Simulation summary

At the DFT (PBE) level, an atomically thin sheet of cadmium diiodide shows an average two-dimensional elastic modulus E2D of 24.26 N/m.